Calculated properties

- MoCo2Pt in I-4m2: PBEsol+DMFT largest lasting moment of a d shell in the paramagnet 0.620 μB, largest instantaneous moment of a d shell 1.790 μB, mass enhancement of the quasiparticles 1.758
- Sn2Nb2O7 in C2/m, gallium substitutional on tin, dopant: Ga, 25%: DFT (PBEsol) net spin moment of the cell 1 μB
- Ti2CoNi2Si4 in P3m1, (11-20) surface, 5.8 Å film: r2SCAN+rVV10 work function 4.5 eV
- antiperovskite Sr3GeO (100) in Pnma, thickness t = 3.5 Å: hybrid DFT (HSE06) surface energy 0.7 J/m²
- La2Pd3Pt9Sb2 in I4/mmm: DFT (PBEsol) density of states within about 0.4 eV of the Fermi level 0.369 states/eV per atom, energy of mixing from LaPd6Sb and LaPt6Sb in the P4/mmm structure -22.42 meV/atom
- SrBi2HfS6 in R3: DFT (r2SCAN) density 5.505 g/cm³, mean distance to the nearest neighbour 2.633 Å, lattice constant a 7.013 Å, lattice constant c 18.62 Å, mean distance from S to its nearest neighbour 2.560 Å
- HfZr2C3 in I4/mmm: DFT (r2SCAN) density of states within about 0.4 eV of the Fermi level 0.131 states/eV per atom
- MnSnSe4, neutral antisite selenium on the tin sublattice in a sheet, 36-atom supercell, elemental reference states: hybrid DFT (HSE06) (remark: doubtful: it includes the strain energy of another functional's geometry) formation energy 1.6 eV
- α-lithium nitridovanadate: DFT (r2SCAN) calculated widest gap near the Fermi level 2.623 eV, calculated gap between filled and empty levels 2.623 eV
- ZrTiPd2Si4 in Pm, Ge substituting for Si (site 4 of 4), 6.25% Ge: DFT (r2SCAN) density of states within about 0.4 eV of the Fermi level 0.414 states/eV per atom
- MnFe2Ni in I4/mmm, (100) surface, 6.9 Å film: HISS (remark: doubtful: it includes the strain energy of another functional's geometry) surface energy 1.1 J/m²
- IrGaO4 in I41md, neutral Ir vacancy, 24-atom cell, from the pure elements: DFT (r2SCAN) formation energy 8.4 eV
- Ag2GeSiS4 (010) in Pmn21, thickness t = 12.8 Å: DFT (r2SCAN) electron affinity 3.6 eV
- In5N2PAs2 in R3m: DFT (PBEsol) formation energy 0.1 eV per atom
- Fr5RbH2Cl4 in Cm, intermediate defect pair: hybrid DFT (HSE06) (remark: doubtful: the reference from which the result counts may be unsound) interaction energy of the pair (negative for attraction) -0.065 eV
- D019 Ti3Sn in P63/mmc: DFT (PBEsol) volume 17 Å³ per atom
- ZrSeTe in P63mc, two-dimensional crystal, 1L: r2SCAN+D3(BJ) mean distance to the nearest neighbour 2.762 Å, height between the outermost atoms 3.317 Å, lattice constant a 3.899 Å
- scandium aluminate perovskite in Pnma, barium substitutional on scandium, 1-in-8 replacement: DFT (LDA) (remark: doubtful: it includes the strain energy of another functional's geometry) substitution energy 6.6 eV
- Sc5RhGa4 (110) in P4/mmm, thickness t = 7.0 Å: DFT (PBEsol) work function 4.0 eV
- ScZr8 (001) in I4/mmm, thickness t = 8.8 Å: r2SCAN+SOC work function 3.8 eV
- Sb6S3Se2Te4 in Cm, two-dimensional crystal, 2 ML: HSE06+D3 calculated smallest direct gap 0.822 eV
- V5MnRu6 in Cmmm: WC (remark: not the ground state; doubtful: it includes the strain energy of another functional's geometry) formation energy -0.2 eV per atom
- MnHgC4N4Se4 in P1, phosphorus substitutional on selenium, 1-in-8 replacement: LC-ωPBE (remark: doubtful: the run may have ended in a false, metastable or unconverged electronic or spin state) calculated widest gap near the Fermi level 6.880 eV, calculated gap between filled and empty levels 6.880 eV, net spin moment of the cell 11 μB
- Ta7Mo in P-1: DFT (PBEsol) lattice constant a 3.254 Å, lattice constant b 4.616 Å, lattice constant c 9.648 Å
- tetragonal lanthanum vanadate, iron substitutional on vanadium, 1-in-6 replacement: DFT (LDA) calculated gap between filled and empty levels 0.493 eV
- CaAuAs in P31m, silicon substitutional on arsenic (next to 3 Au and 6 Ca), 1-in-9 replacement: DFT (r2SCAN) lattice constant a 7.203 Å, lattice constant c 4.231 Å, mean distance from the doped site to its 9 nearest neighbours 2.860 Å, change in volume per atom 0.054 %
- BaSr5TiO8 in P4/mmm, intermediate defect pair: WC (remark: doubtful: it includes the strain energy of another functional's geometry) interaction energy of the pair (negative for attraction) 0.001 eV
- YScRuAg (110) in P4mm, thickness t = 7.0 Å: r2SCAN+rVV10 work function 3.7 eV
- YNiZn3 in P21/m, (100) surface, 12.1 Å film: hybrid DFT (HSE06) density of states within about 0.2 eV of the Fermi level 0.471 states/eV per atom
- MnAuO3 in P21/m: rMS-RPBEl (remark: not the ground state) calculated widest gap near the Fermi level 0.421 eV, calculated gap between filled and empty levels 0.421 eV
- CaMnSb2 in P4/nmm, (101) surface, 11.9 Å film: DFT (r2SCAN) (remark: not the ground state; doubtful: it includes the strain energy of another functional's geometry) surface energy 0.7 J/m²
- Ti5Mn4Co in P4/mmm, (110) surface, 4.2 Å film: PBEsol+DMFT largest lasting moment of a d shell in the paramagnet 2.140 μB, largest instantaneous moment of a d shell 2.830 μB, mass enhancement of the quasiparticles 2.838